Calculated properties

| Compound | System | Functional | Remark | BE(Mo 3d5/2) relative to the Fermi edge with single-line experimental calibration [eV] | ΔEB(Mo 3d5/2) relative to the substrate line [eV] | Mo 3d5/2 core-level shift excluding final-state screening, relative to the same line of the substrate [eV] | Final-state relaxation term in BE(Mo 3d5/2) − BE(substrate Mo 3d5/2) [eV] |
|---|---|---|---|---|---|---|---|
| adsorbate-free Mo(110) | surface Mo atom (bonded to 10 Mo, and to Si of the adsorbate; 0.1 Å above the adsorbate-free surface's top heavy atom) beside reacted SiI4 (split into Si (on Mo) and 4 × I (on Mo)), coverage 0.89 per nm² | r²SCAN ΔSCF on r²SCAN+rVV10 geometries | its lab check passed, but had no case like this; other products may be lower | 227.80 | -0.10 | 0.01 | -0.11 |